Simulation summary

Within r2SCAN meta-GGA, tetragonal NiOsAl2 (No. 139) is found to have a formation energy from the elements of -0.58 eV atom⁻¹.
Within HSE06 hybrid DFT, Hg3TeI4 (P1) is found to have a formation energy from the elements of -0.40 eV atom⁻¹.
orthorhombic TiCuSi (No. 62) was studied in r2SCAN meta-GGA, where its formation energy from the elements equals -0.57 eV atom⁻¹.
Within r2SCAN meta-GGA, CrPt3 (P63/mmc) is found to have a formation energy from the elements of -0.26 eV atom⁻¹.
tetragonal BaAg2SnS4 (No. 121) was studied in r2SCAN meta-GGA, where its formation energy from the elements equals -0.92 eV atom⁻¹.
Within DFT (PBE), cubic Rb4Te (No. 221) is found to have a formation energy from the elements of -0.51 eV atom⁻¹.
NaGa2H7 (P21) was studied in r2SCAN meta-GGA, where its formation energy from the elements equals -0.05 eV atom⁻¹.
monoclinic ZnAlAsTe (No. 8) was studied in r2SCANh, where its formation energy from the elements equals -0.60 eV atom⁻¹.
Within r2SCAN meta-GGA, Ti2ReCu2 (I4/mmm) is found to have a formation energy from the elements of -0.33 eV atom⁻¹.
Cs3SbS3 (R3c) was studied in HSEsol, where its formation energy from the elements equals -1.07 eV atom⁻¹.
Within r2SCAN meta-GGA, hexagonal Sr3Ga5 (No. 189) is found to have a formation energy from the elements of -0.41 eV atom⁻¹.
Within r2SCAN meta-GGA, trigonal ordered Ge0.5Si1.5MoN4 (No. 156) is found to have a formation energy from the elements of -0.90 eV atom⁻¹.
Within rev-vdW-DF2, rhombohedral LiGeP (No. 160) is found to have a formation energy from the elements of -0.34 eV atom⁻¹.
Within DFT (PBE), rhombohedral HfOS (No. 160) is found to have a formation energy from the elements of -2.40 eV atom⁻¹.
tetragonal Ti5Si3 (No. 140) was studied in r2SCAN meta-GGA, where its formation energy from the elements equals -0.75 eV atom⁻¹. Measurements on Ti5Si3 (P63/mcm) find a formation enthalpy of -138 kcal/mol (298 K).
Within r2SCAN+rVV10, TlBiSbTe2 (R-3m) is found to have a formation energy from the elements of -0.22 eV atom⁻¹.
Within r2SCAN meta-GGA, hexagonal EuGaAl (No. 194) is found to have a formation energy from the elements of -0.51 eV atom⁻¹.
orthorhombic SeBr2 (No. 60) was studied in r2SCAN+D4, where its formation energy from the elements equals -0.07 eV atom⁻¹.
Within HSE06+D3, rhombohedral MgThN2 (No. 166) is found to have a formation energy from the elements of -1.31 eV atom⁻¹.
cubic HfTi2H4 (No. 227) was studied in r2SCAN meta-GGA, where its formation energy from the elements equals -0.50 eV atom⁻¹.
Within DFT (PBE), CeS (Fm-3m) is found to have a formation energy from the elements of -2.06 eV atom⁻¹. In experiments on it, the formation enthalpy is -456.7 kJ/mol (298 K).
tetragonal BaCdBiAs (No. 139) was studied in r2SCAN meta-GGA, where its formation energy from the elements equals -0.78 eV atom⁻¹.
Within r2SCAN meta-GGA, tetragonal Mn2MoGe (No. 139) is found to have a formation energy from the elements of -0.04 eV atom⁻¹.
Within r2SCAN meta-GGA, orthorhombic La2FeGe6 (No. 38) is found to have a formation energy from the elements of -0.43 eV atom⁻¹.